Relaxed structures from a DFT study of the gas-phase protolysis Ru(CH3)Cp(CO)2 + N2H4 → Ru(NH2NH)(CH3)(CO)2 + CpH

They can include metastable forms and fragments. Learned potentials proposed many of the starting structures.

A free molecule (3 C, 6 H, 2 N, 2 O and 1 Ru atoms, singlet), relaxed in ωB97X-D3(BJ):
14
pbc="F F F"
Ru -0.023 -0.485 0.625
C -0.141 0.052 -1.362
H -0.404 -0.763 -2.051
H 0.836 0.457 -1.677
H -0.905 0.842 -1.463
C 1.196 -1.852 0.133
O 1.958 -2.646 -0.189
C -1.475 -1.622 0.374
O -2.383 -2.293 0.171
N -0.606 1.264 1.386
H -1.161 1.947 0.88
N 0.777 1.418 1.056
H 0.988 2.01 0.259
H 1.343 1.673 1.857

The products' complex (8 C, 12 H, 2 N, 2 O and 1 Ru atoms, singlet), relaxed in ωB97X-D3(BJ):
25
pbc="F F F"
Ru 0.159 -0.328 -0.879
C 0.425 0.487 -2.8
H 1.467 0.834 -2.918
H -0.241 1.356 -2.952
H 0.23 -0.212 -3.628
C 0.548 -1.086 1.448
H 1.286 -1.868 1.275
C 0.776 0.069 2.344
H 1.759 0.386 2.7
C -0.407 0.651 2.627
H -0.557 1.549 3.23
C -1.528 -0.116 1.983
H -2.166 -0.592 2.752
C -0.806 -1.192 1.207
H -1.304 -2.096 0.858
C 1.419 -1.659 -1.363
O 2.206 -2.422 -1.703
C -1.267 -1.302 -1.599
O -2.15 -1.853 -2.082
N 0.926 1.504 -0.256
H 1.277 1.666 0.682
H 1.388 2.084 -0.947
N -0.497 1.522 -0.271
H -2.169 0.529 1.364
H -0.771 2.087 -1.071
